Simulation summary

compound	space group	case	experiment	method	calculated energy band gap [eV]
defect chalcopyrite ZnGa2Te4	#82	-	band gap = 1.35 eV (defect chalcopyrite, 298 K, structure uncertain)	DFT (PBEsol)	0.93
RbMgH2F	#123	under uniaxial strain of +0.75% in the [110] direction	-	HSE06 hybrid DFT	3.77
ordered SiSbTe0.5Se2.5	#1	under 1 GPa	-	rVV10	0.26
MgB2C2	#58	under 5 GPa	-	HSE06 hybrid DFT	2.05
LaAlSe2	P21	on the lattice of LaGaSe2	-	HSE06 hybrid DFT	0.59
PbRuTeO6	#149	biaxial ε∥ = -1%, (0001) plane	-	r2SCAN meta-GGA	0.28
TeSbI	#156	-	TeSbI (phase not stated): optical gap = 1.25 eV (along c, E parallel to c)	HSE06+D3(BJ)	1.23
WPt3Cu2	#123	-	-	r2SCAN+SOC	0.00
TaWV2S8	#25	biaxial ε∥ = +2.4%, (010) plane	-	rVV10	0.00
Na2AcBiSe4	#10	-	-	AM05+SOC	1.21
ordered In2.5Ga0.5S4	#82	under uniaxial strain of -2% in the [110] direction	-	r2SCAN+D3(BJ)-ATM	0.00
Rb2Na2HgAs2	R-3m	-	-	HSE06 hybrid DFT	1.17
Sc3As2	#166	-	-	HISS	0.00
BSeF	#156	-	-	HSE06+D3(BJ)	4.11
TaW2Mo2	#139	-	-	DFT (PBEsol)	0.00
ordered RbNa0.5Li0.5Te	#115	-	-	PBEsol+D3	2.05